At the DFT-r2SCAN level, orthorhombic Mn₅Co₆Ge (space group Immm, no. 71) shows a bulk modulus of 207 GPa.
At the DFT-r2SCAN level, Pu2O2S (space group P-3m1) shows a bulk modulus of 104 GPa.
At the DFT-r2SCAN level, trigonal Ni₂Ga₂Ge (space group P3̄m1, no. 164) shows a bulk modulus of 132 GPa.
At the DFT-r2SCAN level, half-Heusler DyPdBi shows a bulk modulus of 89 GPa.
According to DFT-r2SCAN, orthorhombic FeCo₆Ga₅ (space group Cmmm, no. 65) has a bulk modulus of 181 GPa.
At the DFT-r2SCAN level, HfAu2Zn8 (space group Immm) shows a bulk modulus of 96 GPa.
According to DFT-r2SCAN, cubic KPdF₃ (space group Pm3̄m, no. 221) has a bulk modulus of 76 GPa.
According to DFT-r2SCAN, tetragonal Y₄Ga₂Te (space group I4̄2d, no. 122) has a bulk modulus of 60 GPa.
At the DFT-r2SCAN level, cubic Ba₂LaAsO₆ (space group Fm3̄m, no. 225) shows a bulk modulus of 140 GPa.
At the DFT-r2SCAN level, rhombohedral MgCu₈In₃ (space group R3m, no. 160) shows a bulk modulus of 117 GPa.
According to r2SCAN+rVV10, monoclinic CaYAuTe₃ (space group P2₁/m, no. 11) has a bulk modulus of 43 GPa.
According to DFT-r2SCAN, triclinic BiVS₂ (space group P1̄, no. 2) has a bulk modulus of 64 GPa.